Simulation summary

According to hybrid DFT (HSE06), Al on In's site near the interface of amorphous Al2O3 on amorphous In3GaZn2O8 (2.3 Å into the amorphous In3GaZn2O8 from interface 1, at a site bonded to 5 O) (remark: one site in one model; a metastable level; the glass itself may hold the carrier; this method missed its lab check; includes rebonding) has an energy of the vertical +1 → 0 charge transition level measured from the valence band edge of amorphous In<sub>3</sub>GaZn<sub>2</sub>O<sub>8</sub> of 2.16 eV, a structural relaxation energy after vertical charging, q = +1 to q = 0 of 1.27 eV and a mass-weighted distortion ΔQ (+1/0) of 9.1 amu^½ Å.
According to hybrid DFT (HSE06), O_i point defect near the interface of a-HfO<sub>2</sub> on a-In<sub>3</sub>GaZn<sub>2</sub>O<sub>8</sub> (on the a-In<sub>3</sub>GaZn<sub>2</sub>O<sub>8</sub> side, 5.4 Å from interface 2, bonds: 2 O at charge +2, 2 In and 1 Zn at charge -2) (remark: one site in one model; a metastable level; the glass itself may hold the carrier; includes a wider rearrangement of the stack; the defect moves or rebonds away from this site; not converged with the cell's size; its depth differs with its charge; this method missed its lab check) has an energy of the vertical -1 → -2 charge transition level measured from the valence band edge of amorphous In<sub>3</sub>GaZn<sub>2</sub>O<sub>8</sub> of 1.93 eV, a structural relaxation energy after vertical charging, q = -1 to q = -2 of 1.00 eV, an energy of the vertical -2 → -1 charge transition level measured from the valence band edge of amorphous In<sub>3</sub>GaZn<sub>2</sub>O<sub>8</sub> of 0.18 eV, a structural relaxation energy after vertical charging, q = -2 to q = -1 of 0.75 eV and a mass-weighted distortion ΔQ (-1/-2) of 3.2 amu^½ Å.